LDA predicts that MgTe4Zn3 (space group P3m1, trigonal) (remark: doubtful: it includes the strain energy of another functional's geometry) has a formation energy per atom of -0.35 eV atom⁻¹.

PBEsol predicts that HfN2Zn(11-20) (space group P3m1, trigonal) (9.7 Å thin film) has a valence band maximum below the vacuum level of 4.46 eV.

r²SCAN+D3(BJ) predicts that SiTe (space group Cmc21) has a volume of 28.7 Å³/atom.

r²SCAN+D3(BJ) gives a K-on-Ca substitution in orthorhombic CaGe2O5 (1/4 substitution) a substitutional energy of 6.41 eV.

rVV10 predicts that CoPdPt2Se6 (space group R-3, rhombohedral) has a theoretical electronic band gap of 0.00 eV.

EAM (force field) gives the (010) surface of AgCu6 (space group Immm) (8.7 Å film) a surface energy of 1.28 J m-2.

r²SCAN+SOC predicts that a neutral Si vacancy in Si4TaZr5 (space group P4/m, tetragonal) (30-atom supercell) has a mean density of states in a window of roughly ±0.4 eV centred on EF of 0.667 states/eV per atom.

r²SCAN+rVV10 predicts that the (001) surface of Nb3Al2C (space group P4132) (3.5 Å film) has a surface energy of 2.94 J m-2.

r2SCAN gives Al11Cu6GaIr6 (space group P1, triclinic) (intermediate pair) a mean density of states in a window of roughly ±0.4 eV centred on EF of 0.087 states/eV per atom.

HSE06 gives the (100) surface of La2Fe2O3S2 (space group I4/mmm) (3.9 Å film) a valence band maximum below the vacuum level of 5.72 eV.

HISS predicts that AuIn4La12Pd (space group P-62m, hexagonal) has a Debye temperature from elastic wave velocities of 161.0 K.

optB86b-vdW gives a neutral Ca-on-Y antisite in CaYAgCu (space group F-43m) (32-atom cell, from the pure elements) (remark: doubtful: it includes the strain energy of another functional's geometry) a defect formation enthalpy ΔHf of 0.01 eV.

AM05 predicts that Hf3CuZn8 (space group Cm) has a mean density of states in a window of roughly ±0.4 eV centred on EF of 0.608 states/eV per atom.

HSE06 predicts that a thin (0001)-oriented layer of Fe6Ge4Mg (around 13 Å in thickness, indices relative to the ordered structure's axes, outermost Ge exchanged for Sn) has a magnetization M of 1.40 μB per atom.

r2SCAN gives Ga2Ti2Y(100) (space group I4/mmm, tetragonal) (6.0 Å thin film) a mean nearest-neighbor separation of 2.647 Å, a slab thickness between the outermost nuclei of 3.946 Å and a minimum interatomic distance of 2.461 Å.

r2SCAN predicts that a neutral O interstitial in Ta2VW3 (space group P4/mmm) (24-atom cell) has a maximum host-atom displacement of 0.281 Å.

PBEsol gives Sr substituting for K in K2CoS2 (space group Ibam) (1 in 12) (remark: not the ground state) a substitutional energy of -1.37 eV.

r2SCAN gives FeO4Se(100) (space group Pmn21, orthorhombic) (11.9 Å thin film) (remark: not the ground state) a magnetization M of 0.67 μB per atom.

r2SCAN gives a neutral Cu antisite on the Ga site (site 3 of 3) in Cu6Ga6Zr (space group C2/m, monoclinic) (26-atom supercell) a maximum host-atom displacement of 0.140 Å.

r2SCAN gives ThPo2Br2 (space group C2/m) (remark: doubtful: it includes the strain energy of another functional's geometry) a formation energy per atom of -1.40 eV atom⁻¹.

PBEsol predicts that a neutral Cu antisite on the Rh site (next to 1 Cu, 8 Hf and 5 Rh) in CuHf5Rh4 (space group P4/mmm, tetragonal) (40-atom supercell) has a mean density of states in a window of roughly ±0.4 eV centred on EF of 0.785 states/eV per atom.

N12 gives a 2D form of PbTe2Zn (space group R3m, rhombohedral) (number of layers: 1) (remark: doubtful) a valence band maximum below the vacuum level of 5.21 eV.

PBEsol gives a neutral As interstitial in Al3As7Ga4 (space group P1, triclinic) (42-atom supercell, elemental reference states) a defect formation enthalpy ΔHf of 3.13 eV.

WC predicts that the (110) surface of PtCu2Al (space group F-43m) (8.4 Å film) has an E_vac − EF of 4.87 eV.